Within r2SCAN+rVV10, a freestanding (111)-oriented ZrO2 thin film 5 cation layers thick, cut from the ferroelectric orthorhombic Pca2_1 phase (bulk polarization along c, 1×2 supercell, F⁻ bound to the positive termination and F in place of O on the negative one, 3 of each per 92 Å² cell) (remark: not checked against measurements) is found to have an effective coordination number in cation layer 1, counted from the positively polarized surface of 5.8, an effective coordination number in cation layer 2, counted from the positively polarized surface of 6.9, an effective coordination number in cation layer 3, counted from the positively polarized surface of 6.7, an effective coordination number in cation layer 4, counted from the positively polarized surface of 6.7 and an effective coordination number in cation layer 5, counted from the positively polarized surface of 5.9.
Within r2SCAN+rVV10, a freestanding (101)-oriented HfO2 thin film 8 cation layers thick, cut from the ferroelectric orthorhombic Pca2_1 phase (polar axis: c, substitution: O → 2 Cl, substitutions per face per cell: 1, cell area: 36 Å², face labels: by as-cut polarization) (remark: not checked against measurements; the film left that phase as it relaxed, and what it became depends on the search) is found to have an effective coordination number in cation layer 1, counted from the positively polarized surface of 5.8, an effective coordination number in cation layer 2, counted from the positively polarized surface of 6.3, an effective coordination number in cation layer 3, counted from the positively polarized surface of 6.8, an effective coordination number in cation layer 4, counted from the positively polarized surface of 6.8, an effective coordination number in cation layer 5, counted from the positively polarized surface of 6.8 and an effective coordination number in cation layer 6, counted from the positively polarized surface of 6.8.
Within r2SCAN+rVV10, a freestanding (001)-oriented rutile GeO2 (P42/mnm) film 16 cation layers thick (adsorbate-free) (remark: not checked against measurements) is found to have an effective coordination number in cation layer 1 from the surface, averaged over both faces of 4.0, an effective coordination number in cation layer 2 from the surface, averaged over both faces of 5.8, an effective coordination number in cation layer 3 from the surface, averaged over both faces of 5.9, an effective coordination number in cation layer 4 from the surface, averaged over both faces of 6.0, an effective coordination number in cation layer 5 from the surface, averaged over both faces of 6.0 and an effective coordination number in cation layer 6 from the surface, averaged over both faces of 6.0.
an unsupported w-GaN(0001) film (P6_3mc, 6 cation layers) ((2×2) cell, Cl⁻(ads) on the + face, H⁺(ads) on the − face, 3 of each per 35 Å²) was studied in r2SCAN+rVV10 (remark: not checked against measurements), where its effective coordination number in cation layer 1, counted from the positively polarized surface equals 3.9, its effective coordination number in cation layer 2, counted from the positively polarized surface equals 4.0, its effective coordination number in cation layer 3, counted from the positively polarized surface equals 4.0, its effective coordination number in cation layer 4, counted from the positively polarized surface equals 4.0, its effective coordination number in cation layer 5, counted from the positively polarized surface equals 4.0 and its effective coordination number in cation layer 6, counted from the positively polarized surface equals 4.0.
Within r2SCAN+rVV10, a freestanding (-111)-oriented monoclinic Hf0.5Zr0.5O2 (P21/c) thin film with a thickness of 5 cation layers (alternating Hf/Zr layers, coverage of 1 H2O per 44 Å² surface cell on each side) (remark: not checked against measurements; sensitive to the arrangement of H) is found to have an effective coordination number (ECN) in cation layer 1, counting from the face with higher E_vac of 6.2, an effective coordination number (ECN) in cation layer 2, counting from the face with higher E_vac of 6.8, an effective coordination number (ECN) in cation layer 3, counting from the face with higher E_vac of 6.7, an effective coordination number (ECN) in cation layer 4, counting from the face with higher E_vac of 6.8 and an effective coordination number (ECN) in cation layer 5, counting from the face with higher E_vac of 6.5.
a freestanding anatase-phase (I41/amd) TiO2 nanosheet with (100) faces and 3 cation layers (adsorbate-free) was studied in r2SCAN+rVV10 (remark: not checked against measurements; it may have no barrier to the lower form; only metastable), where its effective coordination number in cation layer 1 from the surface, averaged over both faces equals 4.4 and its effective coordination number in cation layer 2 from the surface, averaged over both faces equals 5.2.
an unsupported w-ZnO(11-20) film (P6_3mc, 10 cation layers) (29 Å² surface cell, 1 H2O added to each of the top and bottom faces) was studied in r2SCAN+rVV10 (remark: not checked against measurements), where its effective coordination number in cation layer 1 from the surface, averaged over both faces equals 3.4, its effective coordination number in cation layer 2 from the surface, averaged over both faces equals 4.0, its effective coordination number in cation layer 3 from the surface, averaged over both faces equals 4.0, its effective coordination number in cation layer 4 from the surface, averaged over both faces equals 4.0 and its effective coordination number in cation layer 5 from the surface, averaged over both faces equals 4.0.
Within r2SCAN+rVV10, a free-standing (01-12) film of 8 cation layers cut from α (corundum, R-3c) Ga2O3 (indexed on a 5.0 × 5.0 × 13.4 Å cell, with 1 HF taken up on each face per 27 Å² cell) (remark: not checked against measurements) is found to have an effective coordination number in cation layer 1 from the surface, averaged over both faces of 5.0, an effective coordination number in cation layer 2 from the surface, averaged over both faces of 5.6, an effective coordination number in cation layer 3 from the surface, averaged over both faces of 5.7 and an effective coordination number in cation layer 4 from the surface, averaged over both faces of 5.7.